DFT results

| Compound | System | Functional | Remark | Result |
|---|---|---|---|---|
| pristine Ge(001)(2×1) | band of the symmetric Si-H stretch of SiH2 bonded to Ge and Si (one mode per cell) at the reacting site after the step Si2H6(g) → Si2H5* + H* (at neighbouring atoms of two dimers in one row (bare Ge and bare Ge)), cell area 2.6 nm² | PBEsol | not checked against measurements; the product may have lower forms; rough, from few k-points | infrared intensity per cell, sum of the two in-plane polarizations 19 km/mol |
| amorphous SiO$_{2}$ with a surface Si-CH$_{3}$ density of 4.1 nm⁻² | F atom (bonded to Si of the surface) of reacted atomic F (bonded to the surface, from which CH3 came loose), surface concentration Γ = 0.69 nm⁻² | r2SCAN on r2SCAN+rVV10 geometries | one small patch, and a learned potential made the glass; other products may be lower | F Bader charge (ground state) -0.84 e; Bader atomic charge q(F) in the core-hole final state, hole charge counted -0.01 e; Bader electron gain ΔN of the adsorbate in response to core ionization (overestimates the transferred charge) 0.17 |
| wurtzite GaN | H$_\text{i}$-P$_\text{N}$ associate, charge 0, spin 1/2, about Cs symmetry, nucleus: Ga with 3 N at 1.93 to 1.94 Å and 1 P at 2.27 Å, 3.95 Å from the atom with the most spin | PBEsol on HSE06 geometries | this charge is never the stable one; the isotropic part lacks core polarization | ⁶⁹Ga isotropic hyperfine coupling 673 MHz; b(⁶⁹Ga) (axial hf term, A∥ = a + 2b) 43.5 MHz |
| outward diffusion of N at the Al-terminated Al3Ta(110) surface | 1.4 N atoms/nm², from its most stable site up to 2.15 Å deep to that on the surface | r2SCAN+rVV10 on rescaled rev-vdW-DF2 geometries | not checked against measurements; a lower route may have been missed | overall barrier height excluding zero-point energy 0.81 eV |
| Nb + Bi system (two neutral atoms in free space) | collision treated classically, repulsive wall only, lowest state found, as a function of relative translational energy | scalar-relativistic PBE0 | not checked against measurements | σ$_{MT}$(E = 100 eV) 5.89 Å²; σ$_{MT}$(E = 300 eV) 3.72 Å²; σ$_{MT}$(E = 1000 eV) 2.11 Å²; σ$_{MT}$(E = 3000 eV) 1.17 Å² |
| unsupported 6-cation-layer Hf$_{0.5}$Zr$_{0.5}$O$_{2}$ (100) slab cleaved from the centrosymmetric orthorhombic Pbcn phase | indexed on a 4.9 × 5.7 × 5.2 Å cell, Hf and Zr in alternate planes, in-plane lattice relaxed, with areas as cut, bare | r2SCAN+rVV10 | not checked against measurements | ECoN in cation layer 1 from the surface (mean of both sides) 4.6; ECoN in cation layer 2 from the surface (mean of both sides) 5.9; ECoN in cation layer 3 from the surface (mean of both sides) 5.9 |
| rutile TiO$_{2}$ supercell (8 formula units) containing 2 interstitial H plus 2 Ga substituting for Ti | most stable configuration found, fully relaxed cell, P1 symmetry, parent rutile axes a ≤ b, monodomain response at 0 K and fixed strain | PBEsol | the same calculation in r2SCAN+rVV10 missed its lab check; undoped rutile TiO2 comes out much too soft | mean static dielectric constant ε$_{0}$ 68.4; static dielectric constant ε$_{0}$ in the a direction 50.4; static dielectric constant along b 54.0; static relative permittivity along the c axis 101 |
| a-In–Ga–Zn–O with cation ratio In:Ga:Zn = 4:1:1 | O atom (bonded to 4 In; 2.90 Å from the defect) at an O vacancy (charge 0; the missing O was bonded to 3 In and 1 Zn; nearest metals Zn at 1.9 Å, In at 2.0 Å, In at 2.1 Å, In at 2.3 Å and In at 3.7 Å) | LAK on r2SCAN geometries | such values missed their lab check; a learned potential made the glass; it may ionize in a larger cell | electric quadrupole coupling constant C_Q of the O-17 nucleus 1.05 MHz |